| compound | symmetry | system | method | remark | result |
|---|---|---|---|---|---|
| monoclinic HfO<sub>2</sub> | - | Sn<sub>Hf</sub>–S<sub>O</sub>, most favourable atomic arrangement for each defect charge | DD-r2SCAN | its two charges lie on unlike sites or axes; not checked against measurements | trap level E<sub>t</sub> − E<sub>v</sub> (0/-2) 5.24 eV; pressure dependence of the (0/-2) level above E<sub>V</sub>, d(E<sub>T</sub> − E<sub>V</sub>)/dP 35 meV/GPa; pressure coefficient of the depth of the (0/-2) charge transition level below the conduction band edge -27 meV/GPa |
| alpha-Al<sub>2</sub>O<sub>3</sub> | R-3c, No. 167 | Rh<sub>i</sub> center, most favourable atomic arrangement for each defect charge | DD-r2SCAN | not checked against measurements | trap level E<sub>t</sub> − E<sub>v</sub> (+3/+2) 4.31 eV; pressure dependence of the (+3/+2) level above E<sub>V</sub>, d(E<sub>T</sub> − E<sub>V</sub>)/dP -9 meV/GPa; pressure coefficient of the depth of the (+3/+2) charge transition level below the conduction band edge 59 meV/GPa |
| Si-I | - | S<sub>Si</sub>–N<sub>Si</sub>, net spin moment: 0 μB for charge +1, 1 μB for charge 0 | DD-r2SCAN | depends on the cell's size | trap level E<sub>t</sub> − E<sub>v</sub> (+1/0) 1.00 eV; donor ionization energy (+1/0) 0.15 eV |
| alpha-quartz SiO<sub>2</sub> | - | S<sub>O</sub>–N<sub>O</sub>, most favourable atomic arrangement for each defect charge | HSE06 | its two charges lie on unlike sites or axes; not checked against measurements | acceptor ionization energy (0/-1) 3.69 eV; pressure dependence of the (0/-1) level above E<sub>V</sub>, d(E<sub>T</sub> − E<sub>V</sub>)/dP 27 meV/GPa; pressure coefficient of the depth of the (0/-1) charge transition level below the conduction band edge 78 meV/GPa |
| wurtzite BeO | - | K<sub>Be</sub> center | DD-RSH-CAM | a lower state may be missing; the host's gap may be too wide; this method missed its lab check | trap level E<sub>t</sub> − E<sub>v</sub> (+2/+1) 1.91 eV; trap depth E<sub>c</sub> − E<sub>t</sub> (+2/+1) 9.75 eV; trap level E<sub>t</sub> − E<sub>v</sub> (+1/0) 2.69 eV; donor ionization energy (+1/0) 8.97 eV; acceptor ionization energy (0/-1) 3.15 eV; trap depth E<sub>c</sub> − E<sub>t</sub> (0/-1) 8.51 eV |